compound  system  method  remark  activation free energy from the separated reactants to the first transition state (Si–O bond formation) at 25 °C [kJ/mol]  free energy of the third transition state (Si-O bond breaking with hydrogen transfer) with respect to the isolated reactants at 25 °C [kJ/mol]
aqueous-phase Si–O bond scission by H2O in the Si(OH)₃–OB(OH)₂ cluster model of borosilicate glass  associative route in pure H₂O, 3 explicit waters in addition to the reactants  PBE0-D3(BJ)/SMD//B3LYP-D4  this method missed its lab check; in ωB97M-V/SMD it lies below a neighboring minimum, so is no barrier from that side  48.2  67.3